DFT results

rhombohedral thallium yttrium selenide TlYSe2 [R-3m]
functional: DFT (r2SCAN)
high-frequency dielectric constant ε∞ (r2SCAN): 7.22

cubic potassium hexafluorobromate(V) [F-43m]
functional: DFT (r2SCAN)
high-frequency dielectric constant ε∞ (r2SCAN): 1.94

rhombohedral radium titanium oxide RaTiO3 [R3m]
functional: DFT (r2SCAN)
high-frequency dielectric constant ε∞ (r2SCAN): 4.89

trigonal HfZnTeO6 [P312]
functional: DFT (r2SCAN)
high-frequency dielectric constant ε∞ (r2SCAN): 4.20